| formula | system | functional | remark | quadrupole coupling C_Q of ¹⁷O [MHz] |
|---|---|---|---|---|
| amorphous In-Ga mixed oxide with a molar In-to-Ga ratio of 2:1 | O atom (bonded to 3 In; 2.86 Å from the defect) at an O vacancy holding one H (charge +1; as H on metal; the missing O was bonded to 1 In and 2 Ga; nearest metals In at 1.6 Å, Ga at 1.9 Å, Ga at 3.2 Å, In at 3.2 Å and Ga at 3.3 Å) | HSE06 on r²SCAN geometries | such values missed their lab check; a learned potential made the glass; includes a lasting rearrangement of the glass | 4.93 |